First-principles data

Ti4CuAu3 (P4mm); r2SCAN meta-GGA; formation energy from the elements -0.38 eV/atom